Calculated properties

compound & system & functional & remark & quadrupole coupling C_Q of ¹⁷O [MHz] & field-gradient asymmetry η \\
\hline
amorphous InGaZnO4 & O atom (bonded to 1 In and 2 Ga; 3.26 Å from the defect) at an O vacancy (charge 0; the missing O was bonded to 2 Ga and 1 Zn; nearest metals Ga at 2.3 Å, Zn at 2.7 Å, Ga at 3.1 Å, Ga at 3.2 Å and Zn at 3.5 Å) & r²SCAN & such values missed their lab check; a learned potential made the glass; includes a lasting rearrangement of the glass & 4.01 & 0.72 \\